When CsSn2I5 (C2/m, monoclinic) is calculated with HSE06, the calculated Eg^dir is 1.33 eV and the calculated band gap with SOC is 1.17 eV.